At the DFT-r2SCAN level, Heusler TiNi2Al shows an electronic density of states near the Fermi level (within about 0.2 eV) of 0.815 states/eV per atom and a ⟨v_F⟩ of 3.240 10⁵ m/s.

According to rev-vdW-DF2, the (010) face of La1 Ru1 Si2 (P21/m) (10.2 Å film) has an electronic density of states near the Fermi level (within about 0.2 eV) of 0.500 states/eV per atom.

According to DFT-PBEsol, the (11-20) face of Au2 K1 Te2 Tl1 (P-3m1) (7.0 Å film) has an E_vac − E_CBM of 3.58 eV.

According to r2SCAN+D3(BJ)-ATM, Ba2Nb2O7 (P21) has a theoretical largest eigenvalue gap in the neighborhood of the Fermi level of 3.211 eV and a theoretical occupied-unoccupied gap of 3.211 eV.

According to DFT (LDA), the (100) face of La2 Ni1 Y1 (Pnma) (10.4 Å film) (remark: doubtful: it includes the strain energy of another functional's geometry) has a γ_surf of 1.25 J/m².

According to DFT (LDA), Al1 Na1 O6 Pb2 (R3) (remark: doubtful) has a harmonic mean of the directional hole effective masses of 3.266 m₀.

According to DFT-r2SCAN, Ag_Cu in Cu3 La1 O4 (Pm-3n) (1 in 12) has a ΔE_sub of 0.47 eV.

According to DFT-r2SCAN, Ba5 Bi3 O1 (Fmmm) has a theoretical occupied-unoccupied gap of 0.158 eV.

According to rVV10, Sb_Si (site 3 of 3) in Co2 Ni3 Si10 (I4/mmm) (10% Sb) has an electronic density of states near the Fermi level (within about 0.4 eV) of 0.294 states/eV per atom.

At the DFT-HSE06 level, Ni_Pt^0 in Ag1 Cu8 Ni1 Pt2 (P2/m) (24-atom cell, from the pure elements) (remark: doubtful: it includes the strain energy of another functional's geometry) shows a formation enthalpy of 0.92 eV.

According to DFT-HSE06, the (001) face of Au1 Mg8 Rh2 (C2/m) (12.4 Å film) has a theoretical energy band gap of 0.00 eV.

At the DFT-HSE06 level, the (110) face of Pd3 Sc2 Zr1 (P4/mmm) (6.8 Å film) shows a theoretical energy band gap of 0.00 eV.

At the PET-OMat-S (machine-learned potential) level, Zn_Mg (4-fold site) in Mg9 Si5 (P63/m) (1 in 18) shows a ΔE_sub of 0.26 eV.

According to SevenNet-l3i5 (machine-learned potential), Sc_Hf^0 (next to 3 Hf, 1 Sc and 12 Zn) in Hf3 Sc1 Zn8 (P3m1) (36-atom cell, from the pure elements) has a formation enthalpy of -0.39 eV.

According to PET-OMat-S (machine-learned potential), Ni_Zn (site 1 of 4) in Ag1 Ir2 Zn9 (P4/mmm) (1 in 36) has a ΔE_sub of -0.25 eV.

According to DFT-r2SCAN, Au_Hg (site 1 of 2) in Cd3 Hg2 Mg1 S6 (Cm) (1 in 6) has a lattice parameter along the a axis of 13.73 Å, a cell parameter along the b axis of 4.162 Å, a lattice parameter c of 11.48 Å, an average of the 4 shortest interatomic distances from the doping site of 2.523 Å and a change in average atomic volume of -0.971 %.

According to DFT-HSE06, the (001) face of ullmannite-type IrSbSe (6.2 Å film) has a γ_surf of 1.16 J/m².

According to DFT-HSE06, N_i^0 in P1 Pt8 Y2 (Cm) (33-atom cell) has an electronic density of states near the Fermi level (within about 0.4 eV) of 0.340 states/eV per atom.

According to PBEsol+SOC, the (100) face of Ba1 Te4 U1 (C2/m) (6.1 Å film) has a workfunction of 4.09 eV.

At the rMS-RPBEl level, the (001) surface of PtSbAs (P213) (15.6 Å film) shows a workfunction of 4.84 eV.

According to DFT-r2SCAN, a neutral Cu-on-Pt antisite in Pt2Pd9Cu (P4/mmm) (48-atom cell) has a mean outward NN displacement Δr around the defect of -0.029 Å and a maximum change in position of a host atom of 0.035 Å.

At the PBEsol+DMFT level, the (001) face of C1 Ga2 Nb3 (P4132) (3.5 Å film) shows a largest long-lived d-shell local moment in the paramagnetic state of 0.184 μ_B, a largest instantaneous d-shell magnetic moment of 1.726 μ_B and a quasi-particle mass in units of the bare band mass of 1.117.

At the DFT-PBEsol level, Sb substituting for S in MgHgS2 (R-3m) (1 in 14) shows a total spin moment per cell of 0.999 μ_B and a maximum local spin moment of 0.264 μ_B.

At the DFT-PBEsol level, a neutral Cu vacancy in Cu2Cr3SbS8 (R-3m) (28-atom cell, from the pure elements) shows a formation enthalpy of 1.06 eV.